wurtzite GaN [#186], calcium dopant on a gallium site adjacent to an arsenic dopant on a nitrogen site, most stable geometry for each charge state by HSE06 (remark: its two charges lie on unlike sites or axes; not checked against measurements) → transition level above the valence band top at a hydrostatic volume change of -1.5% (+1/0) 0.780 eV, transition level above the valence band top at a hydrostatic volume change of +1.5% (+1/0) 0.756 eV, transition level above the valence band top at -2% biaxial strain in the (001) plane (+1/0) 1.285 eV, transition level above the valence band top at -1% strain under uniaxial stress along [100] in the most favourable orientation (+1/0) 0.930 eV, transition level above the valence band top at +1% strain under uniaxial stress along [100] in the most favourable orientation (+1/0) 0.750 eV
2D SiGeS2 (SnS prototype), top Si+S, bottom Ge+S, nonpolar reference, fully relaxed by PBEsol (remark: not checked against measurements; the gap closes away from the polar form, so it's sensitive to the k-mesh) → energy relative to the polar form 106.79 meV per 4-atom cell
defective α-AlF3(01-12) surface with one AlF3 added as an ad-unit, reaction Al(N2H4)* + 3 F* → AlF3(N2H4)(g) at the added Al atom (originally bonded to 5 F), 1.92 nm² supercell by ωB97M-V//r2SCAN+rVV10 (remark: not checked against measurements; a state may be metastable) → desorption energy of the etch product 3.68 eV
α-quartz SiO2(10-10) with 7.6 vicinal OH/nm², Al atom (bonded to 2 C and Cl, and to O of the surface) of intact adsorbed AlMe2Cl, surface coverage 0.76 nm⁻² by PBEsol ΔSCF on r2SCAN+rVV10 geometries (remark: its lab check passed, but had no case like this; its calibration, in a metal, may not carry over) → core-level Al 2p3/2 binding energy (from the vacuum level of the adsorbate-free surface, calibrated to one measured line) 78.91 eV
hydroxylated m-ZrO2(-111) at a bridging OH coverage of 4.5 nm⁻², N atom (in C4H11N2Zr; bonded to 2 C and Zr) of the adsorbed product of the step O-Zr(NMe2)3* → O-Zr(NMe2)(NMeCH2)* + HNMe2 (earlier: Zr(NMe2)4 binds at O-H and loses NMe2 as HNMe2), surface coverage 0.75 nm⁻² by HSE06 ΔSCF on r2SCAN+rVV10 geometries (remark: not checked against measurements; the product may have lower forms) → core-level N 1s binding-energy shift (relative to N bonded to 2 C and Zr in gaseous Zr(NMe2)4) -0.93 eV
fully OH-covered Si-face 4H-SiC(0001) surface (one OH on each surface Si), band of the bend of OH bonded to Si (the lower in wavenumber of 2 such; 10 modes per cell) at the reacting site before the step O-H* + HfCl4 → O-HfCl3* + HCl, 1.0 nm² surface cell by PBEsol (remark: not checked against measurements; an idealized termination) → infrared intensity (per cell, field normal to the surface) 3.6 km/mol
cubic diamond (C), vacancy adjacent to boron on a lattice site, spin-polarized, total moment 1 μB at charge state -2 and 0 μB at charge state -3 by HSE06 (remark: the pair isn't bound at some charges; an unsure charge correction; such energies were too low in their lab check) → vertical photoionization energy (electron release from charge -3) 0.37 eV, vertical emission energy if radiative (hole capture at charge -3) 4.93 eV
Ni2Al3 intermetallic [#164], phosphorus trapped by the aluminum vacancy, most favorable of the nonequivalent Al sites, P surrounded by 5 Ni and 6 Al, counting the cost of creating the vacancy, chemical potentials of P from gaseous P2 and of Al from its elemental phase by RPBE on rescaled r2SCAN geometries (remark: not checked against measurements) → solution energy (without zero-point energy) -0.11 eV, solution energy (with zero-point energy from r2SCAN) -0.09 eV